amorphous indium gallium zinc oxide with an atomic ratio of In:Ga:Zn = 4:1:1, In atom (bonded to 5 O; 3.71 Å from the defect) at interstitial H (charge -1; as H on metal; nearest metals Zn at 1.6 Å, In at 1.9 Å, Ga at 2.8 Å, In at 2.9 Å and Ga at 3.0 Å) by DFT (r2SCAN) (remark: such values missed their lab check, which had only other elements; a learned potential made the glass; usually not the lowest form at this charge; includes a lasting rearrangement of the glass) → indium-115 quadrupolar coupling C_Q -260 MHz, η_Q 0.83
[Au(C2H7NO)(OH)] in water, linear, singlet, ligand bound by 1 amine N, protonated at alcohol O; ligand, in any protonation state: ethanolamine by B3LYP-D4/C-PCM with no outer waters → Au-N(amino) bond length 2.075 Å, d(Au–OH) 2.018 Å
amorphous In-Ga oxide (In:Ga = 1:1), In atom (bonded to 5 O; to 6 O without the defect; 2.27 Å from the defect) at an O vacancy (charge +2; the missing O was bonded to 2 In and 1 Ga; nearest metals In at 1.9 Å, In at 2.3 Å, Ga at 2.6 Å, Ga at 3.1 Å and In at 3.2 Å) by LAK on r²SCAN geometries (remark: such values missed their lab check, which had only other elements; a learned potential made the glass) → indium-115 quadrupolar coupling C_Q -290 MHz
the gas-phase dissociative ionization e⁻ + Hf(NH2)3(NMe2) → Hf(NH2)3 + NMe2⁺ (rearranged) + 2 e⁻ by PBE0-D3(BJ)//ωB97X-D3(BJ) (remark: not checked against measurements) → 0 K thermochemical threshold energy 9.76 eV
the gas-phase reaction CF2C(OH)CHC(CF3)OH → CF3C(O)CHC(CF2)OH + H by a collision-limit estimate on PBE0-D3(BJ) with Lindemann falloff (remark: not checked against measurements) → log10 of the upper-bound rate coefficient in s⁻¹ (300 °C, 100 Pa N2 buffer gas) -8.3
ordered AlSb0.125As0.875 [F-43m], tungsten in an interstitial position (W_i), alloy with an ordered atomic arrangement by DFT (r2SCAN) → Bader charge on W for defect charge state q = +2 0.00 e, Bader charge on W for defect charge state q = +1 -0.34 e, Bader charge on W for defect charge state q = 0 -0.66 e
amorphous In-Zn mixed oxide with a molar In-to-Zn ratio of 5:1, Zn atom (bonded to 5 O; 3.00 Å from the defect) at an O vacancy (charge +2; the missing O was bonded to 2 In and 1 Zn; nearest metals Zn at 2.3 Å, In at 2.3 Å, In at 2.5 Å, Zn at 3.0 Å and Zn at 3.1 Å) by HSE06 on r²SCAN geometries (remark: such values missed their lab check; a learned potential made the glass) → C_Q(⁶⁷Zn) -18.2 MHz
bare Pt(111) substrate, ordered monolayer of the thiol C11H25NS (R-SH → RS* + ½ H2, R = 11-aminoundecyl), 2-molecule cell, 4.28 molecules/nm² by BEEF-vdW on rev-vdW-DF2 geometries (remark: this kind of calculation missed its lab check; such changes were mostly too negative) → work function shift ΔΦ on coating -2.32 eV
amorphous indium gallium zinc oxide with an atomic ratio of In:Ga:Zn = 1:3:2, H atom (of a hydroxyl; nearest O at 0.986 and 1.76 Å; its O has In at 2.09 Å (which has 5 O), In at 2.16 Å (6 O)) at interstitial H (charge +1; as a hydroxyl; nearest metals Ga at 2.4 Å, In at 2.5 Å, In at 2.5 Å, Zn at 2.7 Å and Ga at 2.9 Å) by HSE06 on r²SCAN geometries (remark: such values missed their lab check, which had only other elements; a learned potential made the glass) → nuclear quadrupole coupling constant C_Q of ²H 0.225 MHz, η_Q 0.12
wolfram [Pm-3n], Na solute by optB86b-vdW on r²SCAN geometries (remark: the same calculation in r2SCAN missed its lab check on differences between solutes) → activation energy for vacancy-mediated diffusion at equilibrium, referenced to the most stable site 5.83 eV
amorphous In-Zn oxide (In:Zn = 1:2), Zn atom (bonded to 3 O; to 4 O without the defect; 3.38 Å from the defect) at an O vacancy holding one H (charge -1; as H on metal; the missing O was bonded to 4 Zn; nearest metals Zn at 1.7 Å, Zn at 1.8 Å, Zn at 2.3 Å, Zn at 3.2 Å and Zn at 3.4 Å) by LAK on r²SCAN geometries (remark: such values missed their lab check; a learned potential made the glass; it may ionize in a larger cell; metals trap two of the electrons, and in HSE06 such forms are almost never as stable as charge +1; includes a lasting rearrangement of the glass) → C_Q(⁶⁷Zn) 46.0 MHz
hydroxylated monoclinic HfO2(-111) surface (2.3 terminal OH/nm², 2.3 bridging OH/nm²), surface O atom (bonded to H and Hf, and to In of the adsorbate; 0.1 Å above the adsorbate-free surface's top heavy atom) beside the adsorbed product of the step O-H* + InMe3 → O-InMe2* + CH4, coverage 0.76 × 10¹⁴ cm⁻² by r²SCAN+rVV10 (remark: the product may have lower forms) → bonded O–H distance 0.97 Å, bonded O–Hf distance 2.12 Å, O–In bond length to the adsorbate 2.20 Å
monoclinic zirconium(IV) oxide [P21/c], fluorine replacing oxygen paired with yttrium replacing zirconium (F_O–Y_Zr), charge +1, spin 1/2, on the O site with 3 Zr at a mean 2.09 Å, about C1 symmetry, nucleus: Zr with 7 O at 2.06 to 2.27 Å, 4.3 Å from the atom with the most spin by PBEsol on HSE06 geometries (remark: the isotropic part is numerically unsure by about 3 MHz; the isotropic part lacks core polarization) → a_iso(⁹¹Zr) -1.64 MHz
amorphous Ga-Zn oxide (Ga:Zn = 5:1), Ga atom (with a share of the trapped electrons; neighbours O at 1.85, 1.87 and 1.89 Å; nearest metal Ga at 2.39 Å; 3.36 Å from the defect) at interstitial H (charge -1; as a hydroxyl; nearest metals Ga at 2.3 Å, Ga at 2.5 Å, Ga at 2.6 Å, Zn at 2.7 Å and Ga at 2.9 Å) by DFT (r2SCAN) (remark: such values missed their lab check; a learned potential made the glass; metals trap two of the electrons) → ⁷¹Ga quadrupolar coupling constant C_Q -18.5 MHz, η_Q 0.09
rutile tin(IV) oxide [P42/mnm], niobium replacing tin paired with zinc replacing tin (Nb_Sn–Zn_Sn), charge 0, spin 1/2, about Cs symmetry, nucleus: Sn with 6 O at 2.05 to 2.07 Å, 4.8 Å from the atom with the most spin, mean of 2 alike by DD-PBE0 on HSE06 geometries (remark: the isotropic part lacks core polarization) → ¹¹⁹Sn isotropic hyperfine parameter 12.2 MHz, ¹¹⁹Sn dipolar hyperfine coupling T (A∥ = a_iso + 2T) -0.82 MHz
interstitial O near the HfO2/GaN(0001) interface, 5.4 Å into the GaN from interface 2, the N face, (000-1), of GaN against HfO2, bonded to 4 Ga at charge +2, bonded to 2 Ga + 1 N at charge 0, Fermi level at the VBM of GaN, against O2 molecules by hybrid DFT (HSE06) (remark: one site in one model; includes a wider rearrangement of the stack; the defect moves or rebonds away from this site; not checked against measurements) → formation energy of the defect with charge q = +2 -1.10 eV, formation energy of the defect with charge q = +1 0.41 eV
a shorted capacitor of polar (Pca21) Hf0.5Zr0.5O2 (001) between Mo(110) electrodes, 8 cation planes thick, ordered alloy, bcc Mo strained to fit the film, abrupt single-domain model, polarization counted from cubic fluorite, with Ti in place of the metal of the electrode's first plane at its top interface, polarized toward the top interface, at the interface that the polarization points away from by r²SCAN+rVV10 (remark: not checked against measurements) → areal density of Hf(film)–Mo(electrode) contacts 13.9 per nm², shortest Hf(film)–Mo(electrode) distance 2.93 Å, ⟨d⟩ of Hf(film)–Mo(electrode) contacts 3.43 Å
gaseous Rh(dmae), name: (2-dimethylaminoethoxo)rhodium by G0W0@ωB97X-D3(BJ)//ωB97X-D3(BJ) (remark: not checked against measurements; a ground state's spin is unsure; spin-contaminated) → binding energy of occupied level 7, counted from the highest, with levels of like energy grouped 11.0 eV, binding energy of occupied level 8, counted from the highest, with levels of like energy grouped 12.7 eV, binding energy of occupied level 9, counted from the highest, with levels of like energy grouped 13.0 eV, binding energy of occupied level 10, counted from the highest, with levels of like energy grouped 13.3 eV, binding energy of occupied level 11, counted from the highest, with levels of like energy grouped 13.7 eV, binding energy of occupied level 12, counted from the highest, with levels of like energy grouped 14.5 eV
amorphous indium gallium zinc oxide with an atomic ratio of In:Ga:Zn = 1:2:1, O atom (of a hydroxyl; neighbours Ga at 1.95 Å (which has 5 O), Zn at 1.97 Å (4 O); H at 0.990 Å; 0.99 Å from the defect) at interstitial H (charge +1; as a hydroxyl; nearest metals Zn at 2.2 Å, Zn at 2.6 Å, Ga at 2.7 Å, Ga at 2.8 Å and In at 2.9 Å), 1 eV line broadening, absolute energy scale set by the measured peak of ZnO by r²SCAN with a full core hole (remark: such values missed their lab check; a learned potential made the glass) → leading-edge position of the O K-edge XAS at σ_abs = 0.25 Mb 533.82 eV, normalized first moment of the O K-edge XAS spectrum over 528–548 eV 539.68 eV, E_peak (O K-edge XAS, peak 1 of 2) 536.4 eV, absorption peak position E_peak at the O K edge (peak 2 of 2) 539.7 eV
Si on Hf's site near the interface of HfO2 on Si(001), 3.5 Å into the amorphous HfO2 from interface 1, the upper (001) face of Si against HfO2, at a site bonded to 8 O, Fermi level at the VBM of Si, against Si and hcp Hf by DFT (r2SCAN) (remark: one site in one model; not converged with the cell's size; not checked against measurements) → formation energy of the defect with charge q = 0 2.91 eV
amorphous indium gallium zinc oxide with an atomic ratio of In:Ga:Zn = 1:1:2, Ga atom (bonded to 4 O; 3.28 Å from the defect) at an O vacancy (charge +2; the missing O was bonded to 1 Ga and 2 Zn; nearest metals Zn at 2.4 Å, Zn at 2.5 Å, Ga at 3.0 Å, Zn at 3.1 Å and Ga at 3.3 Å) by DFT (r2SCAN) (remark: not checked against measurements; a learned potential made the glass; without the cell's charged background, about 0.2 eV higher per unit of positive charge; with the core hole its sign may differ) → initial-state ΔBE(Ga 1s) vs. the Ga mean in the defect-free film -0.14 eV, Ga 1s binding energy shift in the initial-state approximation, relative to the same atom without the defect -0.14 eV
Si0.5Ge0.5(100)-(2×1), with one Cl on each dimer atom, one impact of a neutral 50 eV Ar atom, incident at 55° from the normal, on a line that passes 1.64 Å from Cl 2.0 Å above the top and 1.44 Å from Cl 1.9 Å above the top, slab at 0 K by r²SCAN molecular dynamics (remark: one trajectory, not a mean) → kinetic energy of all atoms neither sputtered nor reflected at the end of the run (500 fs) 7.44 eV, ΔE_pot at end of run (500 fs) 11.00 eV, total energy absorbed by the damping that represents the bulk at the final time of 500 fs 9.20 eV
reaction Co(acac)2* → Co(acac)* + acac* on Co/Si-terminated CoSi2(110), acac: acetylacetonate by rev-vdW-DF2 (remark: this method puts whole depositions too far uphill) → energy of reaction with all species adsorbed separately -1.63 eV
4H-carborundum, gold replacing silicon (Au_Si), 4H polytype, charge -2, spin 1/2, on the hexagonal site of Si, about Cs symmetry, nucleus: C with 4 Si at 1.87 to 1.90 Å, 4.76 Å from the atom with the most spin, mean of 2 alike by DD-PBE0 on HSE06 geometries → isotropic ¹³C hyperfine coupling constant 13.0 MHz, ¹³C anisotropic hyperfine parameter b (A∥ = a + 2b) 5.25 MHz, Voronoi spin population of the atom 0.045 electrons